## Si vacancy near the interface of nitrided SiO$_{2}$ on the polar faces of 4H-SiC, 1.3 Å into the 4H-SiC from interface 2, the C face, (000-1), of 4H-SiC against nitrided SiO2, at a site bonded to 2 C + 2 N
HSE06 hybrid DFT results
remark: one site in one model; includes a wider rearrangement of the stack; this method missed its lab check
E(0/-1) − E$_{V}$ in terms of the 4H-SiC valence band edge: 2.20 eV
ε(0/-1) relative to the conduction band minimum of 4H-SiC, measured downward: 0.94 eV
(0/-1) charge transition level above the a-SiO$_{2}$ VBM: 4.48 eV
conduction band minimum of amorphous SiO$_{2}$ minus the (0/-1) charge transition level: 2.99 eV
E(-1/-2) − E$_{V}$ in terms of the 4H-SiC valence band edge: 3.01 eV
ε(-1/-2) relative to the conduction band minimum of 4H-SiC, measured downward: 0.13 eV